When the gas-phase abstraction MoH2(EtCp)2 + NH2 → MoH(EtCp)2 + NH3 is calculated with ωB97X-D3(BJ), the Hirshfeld charge of Mo in the first product is 0.36 e, the length of the newly formed N–H bond in the second product is 1.01 Å, the Mayer bond order of the second product's new nitrogen–hydrogen bond is 1.00 and the Hirshfeld charge of the nitrogen atom in the second product is -0.33 e.